* Cu₅SrGe₂ (Immm, #71): r²SCAN absorption cross section per unit volume of a small sphere in water from 400 to 700 nm 29 μm²/μm³, absorption cross section per unit volume of a small sphere in water from 700 to 1350 nm 4.8 μm²/μm³